Computed values

HISS gives the (110) ordered CdS0.5Se0.5 surface [I41/amd] (3.9 Å film) (remark: doubtful: this k-mesh is coarse for a metal) an ionization potential (IP) of 6.15 eV. HSE03+SOC gives the (11-20) CaCuSb surface [P63/mmc] (4.4 Å film) an ionization potential (IP) of 4.34 eV. DFT-r2SCAN predicts that the (11-20) surface of KRhSe2 [R3m] (5.7 Å film) has an ionization potential (IP) of 3.61 eV. MS1 gives the (0001) hexagonal potassium bismuthide surface [P63/mmc] (16.3 Å film) an ionization potential (IP) of 2.36 eV. DFT-PBEsol gives the (0001) Ca3InN3 surface [P63/m] (10.0 Å film) an ionization potential (IP) of 4.06 eV. vdW-DF3-opt1 gives the (11-20) surface of K4BeP2 [R-3m] (13.8 Å film) an ionization potential (IP) of 2.87 eV. DFT-PBEsol gives the (110) Pb3SnSe4 surface [P4/mmm] (9.1 Å film) an ionization potential (IP) of 4.17 eV. r2SCAN+D3(BJ)-ATM gives the (100) KLiZnTe2 surface [I-4m2] (4.3 Å film) an ionization potential (IP) of 4.73 eV. DFT-r2SCAN predicts that the (10-10) In2AlAs3 surface [P63mc] (3.6 Å film) has an ionization potential (IP) of 5.33 eV. TASK predicts that a film with its surfaces parallel to the (010) planes of Cd2HgTe3 (about 14 Å thick ({110} on the underlying cubic axes), with Se for the outermost Te) has an ionization potential (IP) of 5.40 eV. DFT-PBEsol predicts that the (001) surface of SnO2 [Fd-3m] (4.5 Å film) has an ionization potential (IP) of 6.45 eV. As measured, SnO2 (P42/mnm) has an ionisation energy of 7.9 eV. DFT-r2SCAN predicts that the (110) HgGeSe surface [Pmn21] (6.6 Å film) has an ionization potential (IP) of 4.65 eV. DFT-r2SCAN gives the (11-20) Pb4SnSe4Te surface [R-3m] (6.5 Å film) an ionization potential (IP) of 4.14 eV. DFT (LDA) predicts that the (11-20) MgTiN2 surface [R-3m] (10.5 Å film) has an ionization potential (IP) of 4.37 eV. DFT-r2SCAN gives the (110) chalcopyrite In0.5Ga0.5As surface (12.5 Å film) an ionization potential (IP) of 5.13 eV. DFT (LDA) gives the (0001) surface of MgNiO3 [R-3] (18.0 Å film) (remark: doubtful: the cell may not be fully relaxed) an ionization potential (IP) of 7.30 eV.